Task: estimate the r2SCAN+rVV10 result for Cu2ZnSnTe3Se [Cm].
Answer: density ρ 5.99 g/cm3, energy above the convex hull of competing phases 42 meV per atom and energy of cohesion 3.24 eV atom⁻¹

Task: estimate the r2SCAN+rVV10 result for rubidium lithium zinc telluride (RbLiZnTe₂) [I-4m2, #119].
Answer: density ρ 4.71 g/cm3, energy above the convex hull of competing phases -34 meV per atom and energy of cohesion 2.84 eV atom⁻¹

Q: What does r²SCAN give for Zr₄Co₂In₃Sn₂ intermetallic [P2/m, #10]?
A: The density ρ is 7.88 g/cm3, the energy above the convex hull of competing phases is 55 meV per atom, the energy of cohesion is 4.58 eV atom⁻¹ and the DOS at EF is 0.45 per eV per atom.

Task: estimate the r²SCAN result for tialite (Al₂TiO₅).
Answer: density ρ 3.72 g/cm3, energy above the convex hull of competing phases 23 meV per atom and energy of cohesion 6.55 eV atom⁻¹
Experiment gives it a density of 3.62 g/cm³ (orthorhombic).

Task: estimate the r²SCAN result for Zn₂SnSiN₄ [Pmn2₁, #31].
Answer: density ρ 5.90 g/cm3, energy above the convex hull of competing phases 21 meV per atom and energy of cohesion 4.26 eV atom⁻¹

Task: estimate the r²SCAN result for lead platinum oxide (Pb₂PtO₆) [Pnnm, #58].
Answer: density ρ 10.10 g/cm3, energy above the convex hull of competing phases 36 meV per atom and energy of cohesion 4.01 eV atom⁻¹

Task: estimate the r2SCAN+U result for Cu2MoO4 [Fddd].
Answer: density ρ 4.75 g/cm3

Task: estimate the r²SCAN result for ordered Mg₀.₅Zn₀.₅S [Pmn2₁, #31].
Answer: density ρ 3.03 g/cm3, energy above the convex hull of competing phases 27 meV per atom and energy of cohesion 3.58 eV atom⁻¹